{"formula": "cubic V₃Co", "sg": "Pm3̄n", "case": "cell and coordinates from the r²SCAN meta-GGA", "xc": "r2SCAN + Boltzmann transport with a constant mean free path", "remark": "this method missed its lab check", "ordinary Hall coefficient R_0 in the weak-field limit at 295 K (negative for electron-like carriers) [×10⁻¹⁰ m³/C]": 1.06}
{"formula": "ClF₃ on Mo(110) with one threefold-hollow O per two surface Mo atoms in a (2×1) arrangement", "case": "coverage 0.89 per nm², reacted: split into Cl (on Mo) and 3 × F (on Mo), 3 Cl-F bonds opened", "xc": "r2SCAN+rVV10", "non-local dispersion part of the adsorption energy [eV]": -0.48}
{"formula": "cyclo[CH₂CH₂CH₂CHCHCH] on Ru/Si-terminated CsCl-type RuSi(110)", "xc": "rev-vdW-DF2", "q_Bader(ads) [e]": -0.22, "change in work function due to adsorption of one adsorbate per 0.97 nm² [eV]": -0.79, "top harmonic vibrational frequency of the adsorbed species [cm-1]": 3040}
{"formula": "the aqueous equilibrium [Sn(NH3)2(H2O)2]²⁺ + NH3 ⇌ [Sn(NH3)3(H2O)2]²⁺", "xc": "ωB97M-V/SMD//B3LYP-D4 with no outer waters", "remark": "this method missed its lab check; the method's mean absolute error on like measurements is 8.1 log units", "log10 of the stability constant at 25 °C": 3.3, "Δ_rG⦵(25 °C) [kJ mol⁻¹]": -18.9}
{"formula": "gas-phase reaction BiMe2(SiH3) → BiMe2 + SiH3", "xc": "a collision-limit estimate on r2SCAN-D4//PBE0-D3(BJ)", "remark": "not checked against measurements", "log10 of the upper limit to the high-pressure-limit rate constant (s⁻¹) at 200 °C": -4.7, "log10 of the upper limit to the high-pressure-limit rate constant (s⁻¹) at 300 °C": -0.8, "log10 of the upper limit to the high-pressure-limit rate constant (s⁻¹) at 400 °C": 1.9}
{"formula": "aqueous [Co(C4H4NO2)(H2O)5]⁺", "case": "octahedral, quartet, ligand bound by 1 amide N; ligand, in any protonation state: succinimidate", "xc": "B3LYP-D4/C-PCM with 12 explicit outer waters", "mean bond length from Co to the ligand's amide N [Å]": 2.184, "average Co–O_w bond distance [angstrom]": 2.141, "hydrogen-bond number N_HB (donor: solute, acceptor: outer waters)": 8, "total number of HBs accepted from the outer solvating waters": 5}
{"formula": "monoclinic ordered Hf₀.₅Zr₀.₅O₂", "sg": "Pc", "case": "nearest-neighbor Y_Zr–Hᵢ pair, polar o-phase, Hf/Zr on alternating (001) planes, q = -2, defect point group C1", "xc": "PBEsol at r2SCAN's lattice", "d(H–Hf) at the defect (96-atom host supercell, 1 k-point) [angstrom]": 2.023}
{"formula": "the transition state in the aqueous cleavage of the In-N bond of In(OH)F(H2O)-NHIn(OH)2(H2O) (a cluster model of InN) by water", "case": "3 further explicit waters, in pure water, hydrolysis; at this point: In-N breaks", "xc": "ωB97M-V/SMD//B3LYP-D4", "Wiberg bond order between the central In and the leaving N": 0.07, "IAO charge on the central In atom [e]": 1.62, "IAO charge on the leaving N [e]": -1.02}
{"formula": "gaseous Y(OH)3⁺", "case": "doublet, cation of: trihydroxoyttrium", "xc": "ωB97X-D3(BJ)", "Hirshfeld charge q(Y) [e]": 1.27, "lowest net charge (Hirshfeld) on an individual hydroxido ligand [e]": -0.22, "most positive Hirshfeld (stockholder) charge on a coordinated OH group [e]": -0.02, "Hirshfeld ρ_s(Y)": -0.02, "minimum Hirshfeld spin population on an OH ligand": 0.00, "maximum Hirshfeld spin population on a single hydroxo ligand": 0.51}
{"formula": "amorphous SiO2 with 4.1 OH per nm²", "case": "reaction [C5H13O2Si]* + Ru(PhEt)(Et-chd) → [C5H13O2Si]Ru(PhEt)* + Et-chd (Ru(PhEt)(Et-chd) = (1-ethyl-1,4-cyclohexadiene)(ethylbenzene)ruthenium) at a full inhibitor layer of trimethoxy(propyl)silane (bound by Si(nPr)(OMe)3 + H* → SiC5H13O2* + CH4O; 2.8 per nm²), less one molecule per cell,, 1.45 nm² cell", "xc": "r2SCAN+rVV10", "remark": "not checked against measurements; from a constrained structure, not a true saddle; one patch of a glass that a learned potential made; the constraint may raise the top; the products lie above the transition state; the slab has a lower form", "ΔE‡ relative to the separated reactants [eV]": 2.02}
{"formula": "gas-phase reaction Hf(MeCp)2(CH3)2 + Si(OH)(NH2)3 → Hf(OSi(NH2)3)(MeCp)(CH3)2 + MeCpH", "case": "second reactant: a molecular model of a silanol on nitride; surface modeled: silicon nitride; MeCpH: 1-methylcyclopentadiene", "xc": "transition-state theory with Eckart tunneling on PBE0-D3(BJ)//ωB97X-D3(BJ)", "remark": "not checked against measurements; part of the path wasn't followed, so the barrier may be higher", "log10 k at 100 °C (high-pressure limit, k in cm³ molecule⁻¹ s⁻¹)": -23.4, "log10 k at 200 °C (high-pressure limit, k in cm³ molecule⁻¹ s⁻¹)": -22.1, "log10 k at 300 °C (high-pressure limit, k in cm³ molecule⁻¹ s⁻¹)": -21.2, "log10 k at 400 °C (high-pressure limit, k in cm³ molecule⁻¹ s⁻¹)": -20.5}
{"formula": "Si(111):H (1 H per top Si)", "case": "etch step (*Si)SiHCl2 + HF(g) + H2O(g) → *SiH + H2O(g) + SiHCl2F(g) (HF breaking the last Si-Si back bond, with H2O as the proton's relay), in-plane cell area of 1.15 nm²", "xc": "transition-state theory on HSE06-D3(BJ)//r2SCAN+rVV10", "remark": "r2SCAN+rVV10 missed its lab check on barriers; a lower path may exist", "log₁₀ of the surface reaction rate constant k (s⁻¹) from the adsorbed state at 25 °C": -24.6, "log₁₀ of the surface reaction rate constant k (s⁻¹) from the adsorbed state at 250 °C": -9.5, "log₁₀ of the surface reaction rate constant k (s⁻¹) from the adsorbed state at 600 °C": -1.6}
{"formula": "LaScO₃ crystallized in a perovskite lattice", "case": "epitaxial (110) film at 0% misfit strain, P1̄ symmetry, a_pc ≤ b_pc, single-domain state at 0 K, strain held fixed", "xc": "r2SCAN+rVV10 with PBEsol's Born charges and ε∞", "remark": "not checked against measurements", "smallest principal component of the static permittivity tensor": 28.8, "middle eigenvalue of the static dielectric tensor": 30.0, "static relative permittivity ε_r (maximum principal value)": 30.9}
{"formula": "4H-SiC", "sg": "P6₃mc", "case": "Mo_Si center, neutral defects on silicon k sites in 4H, 2 unpaired spins each, orientationally averaged", "xc": "HSE06 (partly with r2SCAN force constants) + T-matrix and Boltzmann transport", "remark": "the same calculation in r2SCAN missed its lab check; leaves out scattering by the defect's spin or reorientation; from a small supercell, whose images affect the defect strongly", "lattice thermal conductivity (LTC) with 1 × 10^17 defects/cm^3 at room temperature [W/mK]": 466, "κ_L at room temperature with 1 × 10¹⁸ defects/cm³ [W/mK]": 433, "lattice thermal conductivity κ_l (300 K, 1e19 defects/cm³) [W/mK]": 333, "300 K lattice thermal conductivity at a defect density of 1E20 cm-3 [W/mK]": 177}
{"formula": "gas-phase dissociative ionization e⁻ + W(OMe) → W⁺ + OCH3 + 2 e⁻", "xc": "CCSD(T)//ωB97X-D3(BJ)", "remark": "not checked against measurements; a ground state's spin is unsure", "thermochemical threshold at 0 K [eV]": 11.69}
{"formula": "tetragonal Nb₄CoSi", "sg": "P4/mcc", "case": "cell and coordinates from the r²SCAN meta-GGA", "xc": "HSE06 + Boltzmann transport with a constant mean free path", "remark": "the same calculation in r2SCAN missed its lab check; a component's sign depends on the scattering that is assumed", "ordinary R_H (B ∥ a, B → 0, 295 K) [×10⁻¹⁰ m³/C]": 2.39, "normal Hall coefficient at 295 K in a weak magnetic field parallel to c (negative for n-type conduction) [×10⁻¹⁰ m³/C]": 3.00, "directionally averaged low-field Hall coefficient R_0 at T = 295 K [×10⁻¹⁰ m³/C]": 2.59}
{"formula": "a regular In-O bond near the interface of amorphous HfO2 on amorphous In2O3", "case": "0.5 Å into the amorphous In2O3 from interface 1, total charge 0, reaction: among the atoms of In-O + H2, a step that breaks In-O, In-O, In-O, In-O, In-O, In-O and H-H and forms In-O, In-O, In-O, In-H, In-H, In-O, In-O, In-O and O-H", "xc": "r2SCAN+rVV10", "remark": "one path at one site in one model; not checked against measurements", "initial-state energy relative to the isolated neutral site and gas-phase H₂ [eV]": 0.98, "FS energy referenced to the separated reactants, neutral site and gas-phase H₂ [eV]": 0.32}
{"formula": "SiF₄ on freestanding 1L-MoS₂", "case": "associative (non-dissociative) adsorption at 0.72 nm⁻²", "xc": "HSE06-D3//r2SCAN+rVV10", "remark": "not checked against measurements", "adsorption energy E_ads (negative = exothermic) [eV]": -0.32}
{"formula": "zinc blende Al0.75Sc0.25N with P on 8.33% of the anion sites", "case": "stress-free, one quasi-random Al36Sc12P4N44 cell", "xc": "r2SCAN+rVV10", "volume per cation [Å^3]": 23.90}
{"formula": "ZrN", "sg": "Fm-3m", "case": "free-standing 1.37 nm thick (100) film, 6 atomic layers, 300 K, current along [011]", "xc": "PBEsol + non-self-consistent spin-orbit coupling on rescaled r2SCAN geometries", "remark": "not checked against measurements", "G_ball/W (ΔE_F = -0.2 eV) [G₀/nm]": 16.4, "G_ball/W (ΔE_F = -0.1 eV) [G₀/nm]": 16.4, "G_ball/W (ΔE_F = +0.1 eV) [G₀/nm]": 16.8, "G_ball/W (ΔE_F = +0.2 eV) [G₀/nm]": 17.6}
{"formula": "H-transfer step from adsorbed CH₃CNC to the Ru(101̄5) surface, CH₃CNC* → CH₂CNC* + H*", "xc": "harmonic transition-state theory on rev-vdW-DF2", "remark": "this method missed its lab check on barriers", "base-10 logarithm of the forward reaction rate constant in s⁻¹ at 200 °C": 8.1, "base-10 logarithm of the forward reaction rate constant in s⁻¹ at 300 °C": 8.8, "base-10 logarithm of the forward reaction rate constant in s⁻¹ at 400 °C": 9.3, "log10 of the backward rate constant in site⁻¹ s⁻¹ at 300 °C and unit coverages": 7.7}
{"formula": "the gas-phase reaction cyclo[CH(SiCl3)CHCHCHCH] → Cp + SiCl3", "xc": "ωB97M(2)//PBE0-D3(BJ)", "remark": "not checked against measurements", "reaction enthalpy Δ_rH at T = 298 K [kJ mol⁻¹]": 326.2}
{"formula": "CH₃CC(ads) → CH₂CC(ads) + H(ads) on CoSi(100) with mixed Co/Si termination", "xc": "harmonic transition-state theory on rev-vdW-DF2", "remark": "this method missed its lab check on barriers", "base-10 logarithm of the forward reaction rate constant in s⁻¹ at 200 °C": 4.0, "base-10 logarithm of the forward reaction rate constant in s⁻¹ at 300 °C": 5.5, "base-10 logarithm of the forward reaction rate constant in s⁻¹ at 400 °C": 6.5, "log10 of the backward rate constant in site⁻¹ s⁻¹ at 300 °C and unit coverages": 9.6}
{"formula": "isolated Mo adatom on strained Rh(111) (in-plane ε_xx = ε_yy = −1.5%)", "xc": "DFT-PBEsol", "nearest-neighbour distance to Rh at the preferred adsorption site [angstrom]": 2.28, "elevation above the unadsorbed surface's outermost atom at the energetically lowest site [angstrom]": 1.71, "QTAIM (Bader) charge at the minimum-energy site [e]": 0.71, "adatom local spin magnetic moment, magnitude, by Hirshfeld analysis at the energetically most favourable site [Bohr magnetons]": 0.00, "hcp-site energy referenced to the fcc site [eV]": -0.164}